| compound | space group | case | method | on-site force constant of Na (softest direction) [eV/Å²] | on-site force constant of Na (intermediate direction) [eV/Å²] | on-site force constant of Na (stiffest direction) [eV/Å²] |
|---|---|---|---|---|---|---|
| ZnInGaO4 | R3m, no. 160 | sodium atom occupying a gallium lattice site, ordered approximant, net defect charge -2 e | r²SCAN | 7.5 | 8.4 | 8.4 |
| wurtzite GaN | P6_3mc, no. 186 | sodium atom occupying a gallium lattice site, q = -2 | HSE06 | 8.0 | 8.9 | 8.9 |
| wurtzite ZnO | P63mc | Na on Zn's site, charge -1 | PBEsol | 5.9 | 6.6 | 6.6 |
| beta-Si3N4 | P63/m | Na on Si's site, charge -3 | r²SCAN | 9.6 | 12.4 | 15.8 |
| rutile SnO2 | P4_2/mnm, no. 136 | sodium atom occupying a tin lattice site, q = -3 | r²SCAN | 5.1 | 8.9 | 9.6 |